Computed values

| formula | space group | case | functional | remark | result |
|---|---|---|---|---|---|
| γ-indium monoselenide | - | Cr_i center | r2SCAN+rVV10 with HSE06 band edges | a lower state may be missing; a further charge may be stable | lowest value of q among the stable charge states 0.00 e |
| wurtzite gallium nitride | P6_3mc | nearest-neighbor Be_Ga–Al_Ga pair, N↑ − N↓ equivalent to 1 μB at q = 0 and 0 μB at q = -1 | DD-r2SCAN + one-dimensional multiphonon theory with HSE06 coupling | from an extrapolated curve; other routes probably dominate; such values missed their lab check badly, and real capture can be far faster | σp (direct multiphonon, 300 K, q = -1) 5.4e-17 cm² |
| fully dehydroxylated α-quartz SiO2(0001) surface terminated by siloxane bridges | - | reaction WF6 → WF5* + F* (dissociative adsorption), slab area 1.44 nm² per cell | transition-state theory on rev-vdW-DF2//r2SCAN+rVV10 | r2SCAN+rVV10 missed its lab check on barriers; may be largely strain | lg(k/s⁻¹) for passage over the barrier from the adsorbed state at 300 °C -11.1; lg(k/s⁻¹) for passage over the barrier from the adsorbed state at 400 °C -7.8 |
| SiH3SiH2 adsorbed at Ir(111) with 2.5 nm⁻² of pre-adsorbed Me-amd | - | 1.61 nm² cell, Me-amd: N,N'-dimethylacetamidinate | rev-vdW-DF2 | a bond is so stretched that an adsorbate may be little more than its pieces | minimum adsorbate–surface Si–Ir distance 2.33 Å; minimum adsorbate–surface H–Ir distance 1.63 Å; r_max(Si–H), adsorbate-internal bonds 1.51 Å; r(Si–Si) within the adsorbate 2.36 Å |
| corundum (alumina) | - | nearest-neighbor Si_Al–Mg_Al pair, net charge 0 e | DFT (r2SCAN) | - | mean Bader charge on 3 O atoms at 1.5 Å from the defect centre -1.65 e; mean Bader charge on 6 O atoms at 2.7 Å from the defect centre -1.66 e; mean Bader charge on 2 Al atoms at 2.8 Å from the defect centre 2.51 e; mean Bader charge on 3 Al atoms at 2.9 Å from the defect centre 2.51 e; mean Bader charge on 2 O atoms at 4.6 Å from the defect centre -1.67 e |
| rutile germanium dioxide | P4_2/mnm | Os_Ge center, charge +2, atom: O with 2 Ge at 1.90 to 1.97 Å and 1 Os at 1.92 Å, 1.9 Å from the defect | r2SCAN ΔSCF | such values missed their lab check; less sure, as charge may have moved towards the hole | O 1s BE shift vs. pristine crystal 0.83 eV; final-state relaxation contribution to the O 1s BE shift from the perfect-lattice value -0.83 eV |
| AlCl3 adsorbed on Al-terminated θ-CuAl2(001) precovered with 6.8 I per nm² | - | 1.46 nm² cell | rev-vdW-DF2 | this method missed its lab check on clean surfaces; the surface itself rearranges | adsorbate binding energy (negative = attractive) -0.74 eV |
| wurtzite AlN with Zn on 16.7% of the cation sites and Zr on 16.7% of the cation sites | - | (0001) film at -3% biaxial strain, one quasi-random Al32Zn8Zr8N48 cell, uniform polarization reversal through the layered hexagonal structure | HSE06 on r2SCAN+rVV10 geometries | not checked against measurements | energy barrier for polarization reversal 505.0 meV per formula unit |
| amorphous oxide of Ga and Zn in the atomic ratio 2:1 | - | O atom (bonded to 3 Ga; 3.95 Å from the defect) at interstitial H (charge +1; as a hydroxyl; nearest metals Zn at 2.3 Å, Ga at 2.4 Å, Zn at 2.5 Å, Ga at 2.7 Å and Ga at 3.2 Å) | LAK on r2SCAN geometries | such values missed their lab check; a learned potential made the glass; includes a lasting rearrangement of the glass | ¹⁷O QCC (C_Q) 6.04 MHz |
| reaction Ru(dmpd)2(g) + 7/9 O3(g) → Ru(s) + 11/6 Hdmpd(g) + 7/6 CO2(g) | - | Hdmpd: 2,4-dimethyl-1,3-pentadiene, dmpd: 2,4-dimethylpentadienyl | rev-vdW-DF2 | this method missed its lab check, putting depositions too far uphill | reaction energy from total electronic energies -6.66 eV; reaction free energy at 200 °C with each gas at 1 bar -7.90 eV; reaction free energy at 300 °C with each gas at 1 bar -8.17 eV; reaction free energy at 400 °C with each gas at 1 bar -8.43 eV |
| anatase TiO2 | I41/amd | vacancy of Ti, net spin 1 μB at charge -1 and 0 μB at charge -2, in a metastable form at charge -1 | HISS | one charge is never the lowest (negative U); the host also self-traps holes; such barriers missed their lab check, and real ones can be far lower | hole capture barrier from Marcus theory (initial charge state -2) 0.02 eV |
| HfO2 | Pca21 | Al on Hf's site next to N on O's site, charge +3, spin 1/2, on the O site with 3 Hf at a mean 2.10 Å, about C1 symmetry, nucleus: N with 2 O at 1.32 to 1.35 Å and 1 Al at 1.95 Å, part of the defect and with the most spin | hybrid DFT (HSE06) | the electron may be partly the host's own | ¹⁴N isotropic hyperfine coupling constant 44.1 MHz; ¹⁴N anisotropic hyperfine constant b (A∥ = a + 2b) 35.5 MHz; e²Qq/h (¹⁴N) 4.80 MHz; asymmetry parameter of the electric-field-gradient (EFG) tensor 0.48; net unpaired spin inside the atomic Voronoi polyhedron 0.582 electrons; s-projected spin magnetization within the atom's PAW sphere 0.022 electrons |
| BN | F-43m | O on N's site next to S on N's site, charge +1, spin 1/2, about Cs symmetry, nucleus: B with 3 N at 1.53 to 1.54 Å and 1 S at 1.79 Å, 2.95 Å from the atom with the most spin, mean of 2 alike | r2SCAN on HSE06 geometries | this charge is never the stable one; in a test radical the isotropic part was over 25% off the all-electron value | isotropic hyperfine parameter a for ¹¹B 8.24 MHz; ¹¹B anisotropic hyperfine constant b (A∥ = a + 2b) 1.79 MHz |
| Zr at the Ir/TaN coincidence phase boundary, (111) plane of Ir against the Ta-terminated (0001) plane of WC-type TaN | - | solute coverage 1 atom per 1.02 nm², 16:13 coincidence cell, 13.9° rotation, TaN strained 2.7% and 2.7% | DFT-PBEsol | not checked against measurements; an idealized interface, with no sites tried inside the TaN | segregation energy at the most stable site, relative to a substitutional site in bulk Ir (negative = favorable segregation) -0.02 eV |
| amorphous SiO2 on amorphous InGaZnO4 (model 2) | - | Si atom (bonded to 4 O at 1.57 to 1.77 Å; 2.7 Å from the defect's centre; 5.1 Å into the amorphous SiO2 from the interface) at an O vacancy with added H (charge +3; 4.6 Å into the amorphous SiO2 from the interface) in a stack | HSE06 ΔSCF | atoms' shifts narrowly missed their lab check; one small model of the interface; includes a wider rearrangement of the stack; atoms move off their sites; the passivant doesn't stay bonded at the defect; the frozen core made Si's shifts 12% too large in test molecules | Si 2p core-level shift relative to the same atom in the defect-free structure 2.29 eV |
| Ni2Si | Pnma | Co2Si-type structure, axes b < a < c, in tension along [001], other stresses relaxed | RPBE | the same calculation in r2SCAN missed its lab check | ideal tensile strength (first maximum of the true stress) 13.0 GPa |
| thermal ALD of Ni on Ni(111) from Ni(dmap)2, then CH3CH2I, then H2 | - | doses: 10 Pa for 2 s then 100 Pa for 10 s then 100 Pa for 10 s, with 5 s purges, dmap: 1-dimethylamino-2-propoxide | a mean-field microkinetic model on rev-vdW-DF2 (worse than guessing on published processes) | this model missed its lab check; may miss an oxide, with no Hubbard U; the model has no sink for the precursor's carbon, so any that stays limits growth; the precursor may go on decomposing, so the real window may end far lower; the film may be impure | minimum temperature of the ALD window, scanned from 50 to 400 °C 200 °C |
| (0001)-oriented wurtzite Al0.86B0.14N between short-circuited nitrogen-terminated VN(111) electrodes | - | 8-cation-layer film, minority cations ordered in zigzag chains, rocksalt VN electrodes strained to the film lattice, monodomain | spin-polarized r2SCAN+rVV10 on geometries relaxed without spin | the same calculation in HSE06 missed its lab check; an electrode reconstructed; an interface reacted; sensitive to spin | electron Schottky barrier height with polarization pointing away from the interface 3.95 eV; φBn at the interface where P points from the film into the electrode 3.70 eV; hole barrier height for polarization directed away from the interface 1.18 eV; hole Schottky barrier height with polarization pointing toward the interface 1.43 eV |
| the reaction AlH(CH3)2* → Al(CH3)2* + H* on Al-terminated γ-TiAl(110) precovered with 17.5 F per nm² | - | 1.37 nm² cell | r2SCAN+rVV10//rev-vdW-DF2 | the same calculation in rev-vdW-DF2 missed its lab check on clean surfaces' barriers; the layer has a lower arrangement that the search missed; the barrier may be too high, as the path starts above the reactants' lowest state; the surface itself rearranges; the layer rearranges into a higher form than its reference, and a lower one may exist; the search may have missed a lower arrangement of the layer; may include a further rebuilding of the surface; any barrier to entering the layer is left out; the slab's lower magnetic state isn't used | transition-state energy referenced to the vapor-phase reactant -0.15 eV |
| bare Al(111) | - | surface Al atom (bonded to 9 Al, and to C of the adsorbate; level with the adsorbate-free surface's top heavy atom) beside the adsorbed product of the step CCTBA → CO* + C11H10Co2O5* (CCTBA dissociates at its Co-C bond), coverage 0.91 per nm² | PBEsol ΔSCF on r2SCAN+rVV10 geometries | its lab check passed, but had no case like this; the product may have lower forms | BE(Al 2p3/2) relative to the Fermi edge with single-line experimental calibration 72.89 eV; ΔEB(Al 2p3/2) relative to the substrate line 0.25 eV |
| diamond-cubic germanium | - | Nb_Ge center, most favourable atomic arrangement for each defect charge | DD-r2SCAN | - | relaxation volume of the defect with charge 0 9.9 Å3; (dE_f/dε_∥)_min over orientations, (001) biaxial strain, tension positive, q = 0 -72 meV/%; max. slope of formation energy vs. (001) biaxial tensile strain across orientational variants of the defect, charge 0 -34 meV/%; strain derivative of the defect formation energy for uniaxial stress along [110] (tensile strain positive), charge state 0, minimum over defect orientations -36 meV/%; dE_f/dε for uniaxial stress ∥ [110] (ε > 0 in tension, q = 0, max. over orientations) -17 meV/% |
| molybdenum | Im-3m | atomic B adsorbate on the (110)-oriented surface, unreconstructed vicinal (5 4 -1) surface, steps along [1-11], terrace width 11.5 Å, one B atom per 8.1 Å of step length | RPBE on rescaled PBEsol geometries | the same calculation in r2SCAN+rVV10 missed its lab check | energetic preference for the best step site over the best terrace site (positive for accumulation at steps) 0.39 eV; change in step energy per unit length on moving B from the terrace to the step -47 meV/Å; log10 of the step-to-terrace site occupancy ratio (most stable site of each, dilute Boltzmann estimate at 25 °C) 6.5; log10 of the step-to-terrace site occupancy ratio (most stable site of each, dilute Boltzmann estimate at 200 °C) 4.1; log10 of the step-to-terrace site occupancy ratio (most stable site of each, dilute Boltzmann estimate at 400 °C) 2.9 |
| amorphous In-Ga-Zn oxide (In:Ga:Zn = 4:1:1) | - | O atom (bonded to 4 In; 2.88 Å from the defect) at an O vacancy holding two H (charge 0; as two H on metals; the missing O was bonded to 4 In; nearest metals In at 2.1 Å, In at 2.2 Å, In at 2.3 Å, In at 2.4 Å and Ga at 3.2 Å) | LAK on r2SCAN geometries | such values missed their lab check; a learned potential made the glass | ¹⁷O QCC (C_Q) -2.25 MHz |
| hafnium silicate | I4_1/amd | nearest-neighbor H_i–La_Hf pair, most favourable atomic arrangement for each defect charge | DD-r2SCAN | the supercell may bias an open shell's anisotropy; not checked against measurements | biaxial strain coefficient of the formation energy ((001) plane, tensile strain positive) in charge state +2, Fermi energy at the valence-band maximum -309 meV/%; strain derivative of the defect formation energy for uniaxial stress along [100] (tensile strain positive), charge state +2, EF at the VBM, minimum over defect orientations -163 meV/%; formation energy change per unit tensile strain under [100] uniaxial stress, highest value over orientations, q = +2, EF at the valence band maximum -130 meV/% |